First-principles data

crystal  space group  system  functional  remark  result
H2O2-mediated Ga-N cleavage of cluster Ga(OH)2(H2O)-NHGa(OH)2(H2O) (modelling GaN) in aqueous solution, O-O bond kept  -  3 extra explicit H2O, [etchant] = 1 M, incoming ligand coordinates to the metal first  ωB97M-V/C-PCM//B3LYP-D4  this method missed its lab check; the change with temperature is unreliable; the metal has fewer neighbors than in many solids, so may react far more easily than its film; the metal may hold too few waters; ωB97M-V's barriers on metals are below measured ones; forms with a further bridge, which can be much lower, were left out  log10 of the reaction rate per bond in 1/s from the Eyring equation at 80 °C with 1 M etchant 1.6
Mo(110)-(2×1)-O surface, 0.5 ML O in threefold hollows  -  band of the S-H stretch of SH bonded to three Mo (one mode per cell) at the reacting site after the step H2S → SH* + H* (H2S dissociates at a bond to H), 1.1 nm² supercell  r2SCAN+rVV10  not checked against measurements; the product may have lower forms  infrared intensity per cell for polarization perpendicular to the surface 0.5 km/mol
aqueous reaction with reactants HF and Si(OH)3(SiF3) and products SiF4 and SiH(OH)3  -  in pure water, 1 M undissociated molecules, continuum solvation only  PBE0-D3(BJ)/SMD//B3LYP-D4  checked against only a few measurements; the continuum hydrates HF too weakly  Gibbs free energy change for the reaction at 25 °C -128.7 kJ mol⁻¹
amorphous In-Ga-Zn-O (In:Ga:Zn = 1:4:1)  -  O atom (bonded to 2 Ga and 1 Zn; 3.33 Å from the defect) at an O vacancy holding two H (charge +2; as one H on metal and a hydroxyl; the missing O was bonded to 2 Ga and 1 Zn; nearest metals Ga at 1.9 Å, Ga at 2.2 Å, Zn at 2.6 Å, Ga at 3.0 Å and Ga at 3.6 Å)  LAK on r2SCAN geometries  such values missed their lab check; a learned potential made the glass  nuclear quadrupole coupling constant C_Q of ¹⁷O 5.49 MHz
TiSi  Pnma  vacancy-mediated migration of copper, on the Ti site, paired with a V_Ti, axes b < c < a  optB86b-vdW on r2SCAN geometries  not checked against measurements  vacancy–solute binding energy, positive for attraction 0.26 eV
bare Cu(111)  -  band of the C-C stretch of CH bonded to two C and Cu (mixed with the bend of CH bonded to two C and Cu; C-C stretch of CH bonded to two C; the higher in wavenumber of 2 such; one mode per cell) at the reacting site after the step RuCp2 → Ru(C5H5)* + C5H5*, 0.9 nm² cell  r2SCAN+rVV10  the product may have lower forms  average length of the stretching bonds 1.429 angstrom; Cartesian spring constant between the bonded atoms along the internuclear axis 26.0 eV/Å²; portion of the band attributable to the stated motion 56 %
aqueous-phase scission of the germanium–selenium bond in GeH2(OH)-SeGeH3 (a molecular model for GeSe) by HCl  -  direct mechanism without adduct formation, not the lowest-energy route found, 3 extra explicit waters, 1 mol L⁻¹ pre-associated etchant  LC-ωPBE-D3(BJ)/SMD//B3LYP-D4  this method missed its lab check; the vibrations don't confirm a saddle  Gibbs energy of activation at 25 °C taken as the largest increase from the reactants or any preceding minimum 57.6 kJ mol⁻¹
gaseous BCl2(NH3)  -  name: amminedichloroboron  binary-encounter-Bethe (BEB) theory on G0W0 levels//ωB97X-D3(BJ)  this method missed its lab check  maximum of the total ionization cross section σ_ion(E) for electron collisions 12.9 Å²